Computed values

the study of adsorption in HSE06 (starting from r2SCAN's structures) predicts that the (0001) surface of Pd6Cu7 (P63/mmc) has a HSE06 adsorption energy of CO of -1.401 eV.
the study of adsorption in HSE06 (starting from r2SCAN's structures) predicts that a (102)-oriented surface of tetragonal Ag2BeSnTe4 (I-42m, No. 121) (slab: large) has a HSE06 adsorption energy of CO of -0.65 eV.
the study of adsorption in HSE06 (starting from r2SCAN+rVV10's structures) predicts that a (131)-oriented surface of orthorhombic Ba4P2O (Cmce, No. 64) has a HSE06 adsorption energy of CO of -0.96 eV.
the study of adsorption in HSE06 (starting from r2SCAN+rVV10's structures) gives a (100)-oriented surface of monoclinic Cs3GeSe3 (C2/c, No. 15) a HSE06 adsorption energy of CO of -0.14 eV.
the study of adsorption in HSE06 (starting from r2SCAN's structures) gives a (102)-oriented surface of orthorhombic ZnSnAsP (I212121, No. 24) (slab: large) a HSE06 adsorption energy of CO of -0.25 eV.
the study of adsorption in HSE06 (starting from r2SCAN+rVV10's structures) gives a (112)-oriented surface of tetragonal CdZnTe2 (P-4m2, No. 115) a HSE06 adsorption energy of CO of -0.16 eV.
the study of adsorption in HSE06 (starting from r2SCAN's structures) predicts that a (041)-oriented surface of orthorhombic Sc2Pt5Ga (Pbam, No. 55) has a HSE06 adsorption energy of CO of -1.45 eV.
the study of adsorption in HSE06 (starting from r2SCAN's structures) predicts that a (001)-oriented surface of monoclinic CaFeF5 (P21/c, No. 14) (slab: large) has a HSE06 adsorption energy of CO of -0.33 eV.
the study of adsorption in HSE06 (starting from r2SCAN+rVV10's structures) gives a (001)-oriented surface of orthorhombic SbAsSe3 (Pnma, No. 62) (slab: large) a HSE06 adsorption energy of CO of -0.01 eV.
the study of adsorption in HSE06 (starting from r2SCAN+rVV10's structures) gives a (100)-oriented surface of orthorhombic Zr3PtC (Pnma, No. 62) (slab: large) a HSE06 adsorption energy of CO of -2.74 eV.
the study of adsorption in HSE06 (starting from r2SCAN's structures) predicts that a (110)-oriented surface of chalcopyrite MgSiAs2 has a HSE06 adsorption energy of CO of -0.43 eV.
the study of adsorption in HSE06 (starting from r2SCAN+rVV10's structures) predicts that the (010) surface of Ag2HgGeSe3S (Cm) has a HSE06 adsorption energy of CO of -0.19 eV.
the study of adsorption in HSE06 (starting from r2SCAN+rVV10's structures) predicts that the (112) surface of Zn2TeSe (P-4m2) has a HSE06 adsorption energy of CO of -0.22 eV.
the study of adsorption in HSE06 (starting from r2SCAN's structures) gives a (010)-oriented surface of orthorhombic K3InP2 (Ibam, No. 72) a HSE06 adsorption energy of CO of -0.19 eV.
the study of adsorption in HSE06 (starting from r2SCAN+rVV10's structures) gives the (100) surface of Ag2CdGeTe2Se2 (C2) a HSE06 adsorption energy of CO of -0.08 eV.
the study of adsorption in HSE06 (starting from r2SCAN+rVV10's structures) gives a (100)-oriented surface of monoclinic Ag2HgGeTe2S2 (C2, No. 5) a HSE06 adsorption energy of CO of -0.10 eV.
the study of adsorption in HSE06 (starting from r2SCAN's structures) predicts that the (101) surface of ZrGeO4 (I41/a) (slab: large) has a HSE06 adsorption energy of CO of -0.47 eV.
the study of adsorption in HSE06 (starting from r2SCAN+rVV10's structures) predicts that the (110) surface of Al2GeTe (I-42d) has a HSE06 adsorption energy of CO of -0.46 eV.
the study of adsorption in HSE06 (starting from r2SCAN's structures) gives a (001)-oriented surface of monoclinic La2SbN (P21/m, No. 11) (slab: large) a HSE06 adsorption energy of CO of -0.17 eV.
the study of adsorption in HSE06 (starting from r2SCAN's structures) gives a (010)-oriented surface of monoclinic Ag2HgGeTeS3 (Cm, No. 8) a HSE06 adsorption energy of CO of -0.24 eV.
the study of adsorption in HSE06 (starting from r2SCAN+rVV10's structures) gives a (010)-oriented surface of monoclinic K3GeTe3 (C2/c, No. 15) a HSE06 adsorption energy of CO of -0.14 eV.
the study of adsorption in HSE06 (starting from r2SCAN's structures) gives the (001) surface of HfGeO4 (I41/a) a HSE06 adsorption energy of CO of -0.22 eV.
the study of adsorption in HSE06 (starting from r2SCAN's structures) predicts that the (221) surface of Sc3Pt5 (Cmmm) has a HSE06 adsorption energy of CO of -1.771 eV.
the study of adsorption in HSE06 (starting from r2SCAN's structures) predicts that a (001)-oriented surface of tetragonal WB has a HSE06 adsorption energy of CO of -1.873 eV.